Computed values

Crystal & Space group & Method & Remark & Undoped conductivity σ divided by scattering time τ at 600 K [×10¹⁸ per Ω m s] & Undoped conductivity σ divided by scattering time τ at 900 K [×10¹⁸ per Ω m s] \\
\hline
Ca3Ir(CN)3 & P63/m & r²SCAN with spin–orbit coupling & The undoped crystal's own electrons and holes change the coefficient by 10 μV/K or more up to 10¹⁸ per cm³ at 600 K and up to 10¹⁹ at 900 K, and the second set's often at heavier doping and lower temperature too. Those values, of which some even have their sign reversed, hang on the gap, and on giving electrons and holes the same relaxation time. r2SCAN usually makes a gap too narrow. HSE06 gives these bands a gap of 1.43 eV & 0.0015 & 0.052 \\